{"compound": "pyrrole adsorbed on a free monolayer of MoS2", "system": "intact molecule, surface coverage 0.72 nm^-2", "method": "r²SCAN+rVV10", "total Bader charge summed over the adsorbate atoms, net of nuclear charge [e]": 0.06, "vacuum level shift ΔE_vac due to adsorption [eV]": -0.13}
{"compound": "MoCl5 adsorbed on hydroxylated wurtzite ZnO(10-10), with 3.0 terminal OH, 3.0 bridging OH and 3.0 H2O per nm²", "system": "intact molecule, surface coverage 0.75 nm^-2", "method": "r²SCAN+rVV10", "remark": "at best metastable, as a reacted form is lower in r2SCAN+rVV10; a bond of the surface opens", "total Bader charge summed over the adsorbate atoms, net of nuclear charge [e]": -0.63, "vacuum level shift ΔE_vac due to adsorption [eV]": 1.36, "modulus of the adsorbate's Hirshfeld-projected spin magnetic moment [μB]": 1.05}
{"compound": "Mo(NMe2)4 adsorbed on TiN(111), with a full layer of NH in the places of the next N", "system": "intact molecule, surface coverage 1.08 nm^-2", "method": "r²SCAN+rVV10", "remark": "an idealized termination", "total Bader charge summed over the adsorbate atoms, net of nuclear charge [e]": 0.01, "change in surface work function due to the adsorbate [eV]": -0.12}
{"compound": "SiHMe3 adsorbed on chlorinated monoclinic HfO2(-111), with 2.3 terminal Cl and 6.9 bridging Cl per nm²", "system": "intact molecule, surface coverage 0.76 nm^-2", "method": "r²SCAN+rVV10", "total Bader charge summed over the adsorbate atoms, net of nuclear charge [e]": 0.02, "vacuum level shift ΔE_vac due to adsorption [eV]": -0.25}